Simulation summary

[PBEsol on HSE06 geometries] monoclinic hafnium(IV) oxide, complex of an aluminum substitutional on hafnium and a nitrogen substitutional on oxygen, charge +1, spin 1/2, on the O site with 3 Hf at a mean 2.08 Å, about C1 symmetry, nucleus: Hf with 7 O at 2.03 to 2.27 Å, 4.38 Å from the atom with the most spin (remark: this charge is never the stable one; the isotropic part lacks core polarization): A_iso(¹⁷⁷Hf) = 5.01 MHz, dipolar ¹⁷⁷Hf hyperfine coupling constant T (A∥ = a_iso + 2T) = 0.53 MHz